{"formula": "GaRbSbH", "sg": "P3m1", "xc": "r2SCAN+D4", "CBM effective mass [mₑ]": 0.08}
{"formula": "Cu2GeS3", "sg": "Cmc2_1", "xc": "r2SCAN meta-GGA", "CBM effective mass [mₑ]": 0.15}
{"formula": "Bi2ScSbTe6", "sg": "Pm", "case": "sheet, thickness 1 layer", "xc": "HISS", "remark": "doubtful", "CBM effective mass [mₑ]": 0.24}
{"formula": "HgP2", "sg": "Pna2_1", "xc": "r2SCAN+D3(BJ)+SOC", "remark": "doubtful", "CBM effective mass [mₑ]": 0.61}
{"formula": "La5YC3Se3", "sg": "Cm", "xc": "HSEsol", "CBM effective mass [mₑ]": 0.34}
{"formula": "RhSrO6I", "sg": "P312", "xc": "BEEF-vdW", "CBM effective mass [mₑ]": 0.95}
{"formula": "ZnAs2F12", "sg": "P-1", "xc": "DFT-LDA", "CBM effective mass [mₑ]": 0.83}
{"formula": "AuRbK3Br2Cl", "sg": "Pm", "xc": "HLE17", "CBM effective mass [mₑ]": 0.86}
{"formula": "Al2Ga2B2As5P", "sg": "C2", "xc": "r2SCAN meta-GGA", "remark": "doubtful", "CBM effective mass [mₑ]": 0.34}
{"formula": "NbGa2PO8", "sg": "P-4", "xc": "r2SCAN meta-GGA", "CBM effective mass [mₑ]": 1.97}
{"formula": "Sr4O3F2", "sg": "C2/m", "xc": "DFT (PBEsol)", "CBM effective mass [mₑ]": 0.47}
{"formula": "CuSrO4", "sg": "P-1", "xc": "r2SCAN meta-GGA", "remark": "doubtful", "CBM effective mass [mₑ]": 1.42}